{"formula": "H at the Σ3 (111)[1-10] symmetric tilt grain boundary (coherent twin) in fcc Rh", "case": "interstitial, 1.33 solute atoms per nm²", "xc": "LAK + Landauer transport", "remark": "the same calculation in r2SCAN missed its lab check on pure metals' clean boundaries; the solute hardly binds there; the solute's site lies off the boundary plane; may not be converged", "added area-specific resistance vs. the undoped boundary [fΩ m²]": 0.0045, "RA product [fΩ m²]": 0.0717, "mean electron reflectance [%]": 13.8, "specific Landauer conductance (per unit area) [×10¹⁵ S/m²]": 1.929}
{"formula": "(0001) surface of 4H-SiC with every top-layer Si atom terminated by a single OH", "case": "reacted atomic O (turned into HO2 (with OH from the slab, on Si)), surface coverage 1.02 nm⁻²", "xc": "r2SCAN on r2SCAN+rVV10 geometries", "remark": "an idealized termination; other products may be lower", "adsorbate-induced vacuum level shift relative to the adsorbate-free surface [eV]": 0.26}
{"formula": "CH3CHCH3 surface species on C54-TiSi2(131) with Si and Ti in the outermost layer (axis lengths a < b < c)", "xc": "rev-vdW-DF2", "remark": "this method missed its lab check", "formation energy referenced to gas-phase CH4 and H2 [eV]": 1.16}
{"formula": "a shorted capacitor of wurtzite GaN (0001) between O-ended RuO2(101) electrodes", "case": "8 cation planes thick, rutile RuO2 strained to fit the film, single domain, planes counted from the interface that the polarization points away from", "xc": "r2SCAN+rVV10", "remark": "not checked against measurements; the electrode is strained by up to 5.2%; an electrode reconstructed; an interface reacted", "cation–anion polar displacement along the film normal in cation plane 1 [Å]": 1.04, "cation–anion polar displacement along the film normal in cation plane 2 [Å]": 0.62, "cation–anion polar displacement along the film normal in cation plane 3 [Å]": 0.62, "cation–anion polar displacement along the film normal in cation plane 4 [Å]": 0.62, "cation–anion polar displacement along the film normal in cation plane 5 [Å]": 0.62, "cation–anion polar displacement along the film normal in cation plane 6 [Å]": 0.62}